First-principles data

When GeSnY2 (Amm2, No. 38) ((1+1) SL) is calculated with r²SCAN, the density is 6.091 g/cm³, the mean distance to the nearest neighbour is 2.926 Å, the lattice constant a is 4.112 Å, the lattice constant b is 4.408 Å, the lattice constant c is 11.11 Å and the mean distance from Sn to its 9 nearest neighbours is 3.079 Å.
We ran r2SCAN+D3(BJ) on HfS2Se6TiZr2 (Pm, No. 6) ((1+1) SL) and found that its onset of strong absorption (10 per μm) is 1.515 eV, its reflectance at 589 nm is 40.68 %, its refractive index at 589 nm is 3.595, its extinction coefficient at 589 nm is 1.768, its refractive index at 193 nm is 1.789 and its extinction coefficient at 193 nm is 1.859.
When Ti4Ni3Pt3 (C2/m) (2 + 2 superlattice) is calculated with HSE06, the calculated band gap is 0.00 eV.
When Cu3Pt (I4/mmm, No. 139) is calculated with v2-sregTM, the density of states within about 0.4 eV of the Fermi level is 0.318 states/eV per atom.